First-principles data

Pb2ZrSnO6 [P4/mmm]
functional: MS2
remark: doubtful: it includes the strain energy of another functional's geometry
enthalpy of formation: -2.08 eV/atom

BaSrSnTiO₆ [Pmmm, no. 47], +1.5% uniaxial strain along [001]
functional: SevenNet-0 (machine-learned potential)
strain energy: 2.168 meV atom⁻¹
applied uniaxial stress (σ > 0 for tension): 3.458 GPa